First-principles data

| Formula | Case | Functional | Remark | Initial-state component of the N 1s binding energy shift with respect to the substrate line [eV] |
|---|---|---|---|---|
| bare, unpassivated (100) TiN | N atom (in C4H12NSi; bonded to H, C and Si, and to Ti of the surface) of the adsorbed product of the step SiH2(NHtBu)2 → SiH2(NHtBu)* + NHtBu*, adsorption density 0.86 nm⁻² | r2SCAN ΔSCF on r2SCAN+rVV10 geometries | its lab check passed, but had no case like this; the program warned about the relaxation's electronic state; the product may have lower forms | 1.16 |